Simulation summary

Formula  Symmetry  Functional  Remark  Result
BaZn(SeO4)2  R-3, no. 148  r2SCAN  -  energy offset between the first and second valence bands 0.00 eV
Sr2Au4Ga3Al  P-4m2  r2SCAN  metallic, and in good metals electrons carry most of the heat  Pugh's ductility index (B/G) 2.89; longitudinal elastic wave velocity (v_l) 3.52 km/s; shear wave velocity 1.71 km/s; average sound speed v_avg 1.92 km/s; T_Debye 206 K; κ_min 0.50 W m-1 K-1
Nd2(CN2)S2  C2/m  r2SCAN shifted to the HSE06 gap  -  n_b(589 nm) 2.23; refractive index at 21° from [001] at a wavelength of 589 nm 2.28; real part of the refractive index at 589 nm with the electric field 13° off the a axis 2.62
ordered Ta0.75Nb0.25Zn2  P3m1, no. 156  r2SCAN  -  abs. cross section per particle volume (small sphere in water, 400–700 nm) 16 μm²/μm³; abs. cross section per particle volume (small sphere in water, 700–1350 nm) 3.7 μm²/μm³
SrPtBr4  I-4m2  r2SCAN+rVV10 shifted to the HSE06 gap  -  calculated onset energy in excess of the band gap E_g 0.73 eV; direct absorption onset at α = 10 μm⁻¹ 4.77 eV; α_dir(589 nm) 0.00 per μm; ideal solar cell efficiency for a 0.5 μm thick absorber with direct absorption only 2.5 %
WPdPt  Imm2, no. 44  r2SCAN  -  elastic constant C44 182 GPa; elastic constant C55 84.2 GPa; elastic constant C66 166 GPa
EuGe3  P63/mmc  r2SCAN  -  unscreened plasma frequency 5.22 eV; Fermi velocity v_F (rms) 7.16 ×10⁵ m/s; figure of merit ρ_0λ 14.6 ×10⁻¹⁶ Ω m²; minimum unscreened plasma frequency 2.47 eV; ħω_p (max) 8.34 eV; product of bulk resistivity and mean free path (ρ_0λ) along the optimal axis 6.44 ×10⁻¹⁶ Ω m²
Sr2BiGaO6  P21/c  r2SCAN  -  ΔE_f -2.19 eV atom⁻¹
Ti5MoIr6  Immm, no. 71  r2SCAN  -  mean interband ε″ (800–2500 nm) 24
Ba4P2O  Cmce, no. 64  r2SCAN+rVV10  -  number of 5p electrons per barium atom in filled states 5.9; occupied Ba 5p band center relative to the valence band maximum -12.92 eV; number of 3p electrons per phosphorus atom in filled states 4.8; occupied P 3p band center relative to the valence band maximum -0.74 eV; number of 2p electrons per oxygen atom in filled states 5.3; occupied O 2p band center relative to the valence band maximum -2.60 eV
Sc2RuZn3  P63/mmc, no. 194  r2SCAN  -  wavelength at the reflectance minimum 740 nm; reflectance R(λ_dip) 54 %
Ba2MnScO6  Fm-3m, no. 225  r2SCAN+U  -  imaginary part of the dielectric constant due to interband transitions at 0.5 eV 3.1; imaginary part of the dielectric constant due to interband transitions at 0.75 eV 1.4; imaginary part of the dielectric constant due to interband transitions at 1 eV 0.35; imaginary part of the dielectric constant due to interband transitions at 1.25 eV 0.14; imaginary part of the dielectric constant due to interband transitions at 1.5 eV 0.18; imaginary part of the dielectric constant due to interband transitions at 2 eV 0.31
BaNiNpSe3  Cmcm, no. 63  r2SCAN+rVV10  -  average QTAIM charge of Ba 1.42 e; average QTAIM charge of Ni 0.22 e; average QTAIM charge of Np 1.74 e; average QTAIM charge of Se -1.13 e
RbAg2AsS4  I-42m  r2SCAN  -  electronic band gap at the r2SCAN level without SOC 1.00 eV
Tl2CuAuSe4  I-4  r2SCAN+rVV10  -  intensity reflection coefficient at 450 nm 22 %; intensity reflection coefficient at 550 nm 30 %; intensity reflection coefficient at 633 nm 34 %; intensity reflection coefficient at 650 nm 35 %
RbK3Zn4Br12  R32  r2SCAN+rVV10  -  average QTAIM charge of Rb 0.88 e; average QTAIM charge of K 0.85 e; average QTAIM charge of Zn 1.01 e; average QTAIM charge of Br -0.62 e
Bi2MgPtO6  P21/c, no. 14  r2SCAN shifted to the HSE06 gap  -  direct absorption onset at α = 1 μm⁻¹ 3.00 eV; calculated onset energy in excess of the band gap E_g 0.27 eV; direct absorption onset at α = 10 μm⁻¹ 3.35 eV; α_dir(589 nm) 0.00 per μm; ideal solar cell efficiency for a 0.5 μm thick absorber with direct absorption only 4.2 %
Mn5Pt6Al  Cmmm, no. 65  r2SCAN  -  calculated band gap with SOC 0.00 eV
La2RuZn  Amm2, no. 38  r2SCAN  -  abs. cross section per particle volume (small sphere in water, 400–700 nm) 15 μm²/μm³; abs. cross section per particle volume (small sphere in water, 700–1350 nm) 4.7 μm²/μm³
Ba4La2Cu6O13  Fmmm, no. 69  r2SCAN+U  -  Ba-site V_zz 9.58 ×10²¹ V/m²; EFG asymmetry (Ba) 0.51; absolute value of eQV_zz/h at the barium nucleus 54.7 MHz; highest-frequency Ba NQR line 28.5 MHz; La-site V_zz -10.9 ×10²¹ V/m²; EFG asymmetry (La) 0.20
Li7Ba2CuN4  Imm2, no. 44  r2SCAN  -  Cu-site V_zz -8.47 ×10²¹ V/m²; EFG asymmetry (Cu) 0.20; absolute value of eQV_zz/h at the copper nucleus 45.0 MHz; highest-frequency Cu NQR line 22.7 MHz
SrHgAl  Imm2, no. 44  r2SCAN  -  D(E_F) 0.41 per eV per atom
Ir5ZnAl4  P4/mmm, no. 123  r2SCAN  -  V/N 13.4 Å3/atom
Na3SmDy2S6  C2/m, no. 12  r2SCAN shifted to the HSE06 gap  -  RI (long-wavelength limit) 2.22; ε_inf 4.93; n at 589 nm 2.33; zero-frequency electronic birefringence Δn(0) 0.118; Δn(589 nm) 0.146; Abbe value 15
zinc(II) fluoride  P42/nmc, no. 137  r2SCAN+SOC  -  SOC-induced valence-band spin splitting 0.00 meV; valence-band spin-splitting coefficient α 0.00 eV Å; conduction band spin-splitting energy 0.00 meV; spin-splitting strength α in the conduction band 0.00 eV Å
VMnSb  F-43m  r2SCAN  -  D(E_F) 0.43 per eV per atom
C6H6IKO4S  P21/c, no. 14  r2SCAN+rVV10  -  m_h* along c 1.4 mₑ
Ba6Bi2Te3O18  Immm, no. 71  r2SCAN shifted to the HSE06 gap+SOC  -  RI (long-wavelength limit) 2.09; ε_inf 4.38; n at 589 nm 2.18; zero-frequency electronic birefringence Δn(0) 0.008; Δn(589 nm) 0.014; Abbe value 17
Y6TeS12  R-3, no. 148  r2SCAN  -  Y-site V_zz -7.17 ×10²¹ V/m²; EFG asymmetry (Y) 0.47; Te-site V_zz -2.52 ×10²¹ V/m²; EFG asymmetry (Te) 0.00
Ta8Rh  I4/mmm, no. 139  r2SCAN  -  ΔE_f -0.17 eV atom⁻¹
Ba3Zn4In2  C2/m, no. 12  r2SCAN  -  wavelength at the reflectance minimum 410 nm; reflectance R(λ_dip) 42 %
Mg2Ga3Al2  P-1, no. 2  r2SCAN  -  shear modulus 13.1 GPa; modulus of elasticity 36.6 GPa; Poisson coefficient 0.40; volumetric mass density 4.07 g/cm3; bulk modulus under hydrostatic loading 59.9 GPa; universal anisotropy index A^U 3.3